| Compound | Case | Theory | Si–Si distance for the bond formed in the reaction, in the product [Å] | Si-H bond length of the newly formed bond in the product [Å] |
|---|---|---|---|---|
| stepped Si(001)-2x1:H surface, SB steps, rebonded edge structure | reaction SiCl2(g) + H* → SiHCl2* (insertion in a surface bond) at a surface Si atom that is rebonded to a step, 4.73 nm² slab cell | r2SCAN+rVV10 | 2.33 | 1.48 |